{"compound": "bixbyite In2O3", "space_group": "Ia-3", "system": "Zr on In's site next to interstitial O, charge -1, C1 symmetry", "method": "PBEsol at r2SCAN's lattice", "O–Zr bond length at the defect (80-site supercell, single k-point) [angstrom]": 2.006}